DFT results

α-cristobalite SiO₂(101) with a single-silanol density of 4.9 nm⁻², band of the C-C stretch of CH bonded to two C and Hf (the higher in wavenumber of 2 such; 4 modes per cell) at the reacting site after the step O-H* + HfCp2Me2 → O-Hf(C5H5)2Me* + CH4, 1.6 nm² cell; DFT-PBEsol (remark: not checked against measurements; the product may have lower forms; rough, from few k-points); per-cell infrared absorption intensity summed over x and y in the surface plane 3.0 km/mol